| Compound | Space group | Method | ΔHf [eV per atom] |
|---|---|---|---|
| CaRe2O6 | P21/c | DFT-r2SCAN | -2.08 |